{"formula": "(110) Zr3Mn2Au surface", "sg": "P4/mmm", "case": "8.9 Å thin film", "xc": "DFT (PBEsol)", "work function [eV]": 4.10}
{"formula": "(110) MgLa4Cu surface", "sg": "P4/mmm", "case": "10.4 Å thin film", "xc": "DFT (PBEsol)", "work function [eV]": 3.04}
{"formula": "(110) Li2ZnSi surface", "sg": "F-43m", "case": "4.2 Å thin film", "xc": "DFT-LDA", "work function [eV]": 3.30}
{"formula": "(11-20) Zr2Ti2CN3 surface", "sg": "R3m", "case": "4.7 Å thin film", "xc": "WC", "work function [eV]": 2.97}
{"formula": "Hf2TaSe6", "case": "neutral Ta-on-Hf antisite in a sheet, 36-atom cell", "xc": "HSE06 hybrid DFT", "work function [eV]": 5.14}
{"formula": "TiAg", "case": "thin film exposing the (101) face, about 14 Å thick, with cadmium in place of the outermost silver", "xc": "r2SCAN meta-GGA", "work function [eV]": 4.10}
{"formula": "(010) MoPt2SiGe2 surface", "sg": "Pmc21", "case": "9.3 Å thin film", "xc": "HISS", "work function [eV]": 4.32}
{"formula": "Sc3RuAg2", "case": "(110) film, about 9 Å thick (on the ordered crystal's own axes)", "xc": "HSE06 hybrid DFT", "work function [eV]": 3.68}
{"formula": "TiPt2Cu", "sg": "I4/mmm", "case": "(100) surface, 7.8 Å film", "xc": "TASK", "work function [eV]": 4.57}
{"formula": "(11-20) Mn2AuC surface", "sg": "R-3m", "case": "8.6 Å thin film", "xc": "HSE06 hybrid DFT", "remark": "doubtful", "work function [eV]": 4.17}
{"formula": "NiTi", "sg": "Pnma", "case": "(010) surface, 8.1 Å film", "xc": "DFT-LDA", "work function [eV]": 4.36}
{"formula": "HfVS2Se2", "case": "2D form", "xc": "DFT (PBEsol)", "work function [eV]": 5.49}